Crystal, Method, "dTS(ad–Zr), shortest, lowest-barrier hop [Å]", "Adatom height at the transition state of the easiest hop, relative to the clean surface's outermost atom [Å]", "abs(μ_spin) on the adatom (Hirshfeld, easiest-hop saddle) [μB]"
individual O atom on the (0001) surface of Zr, PBEsol, 1.99, 1.20, 0.00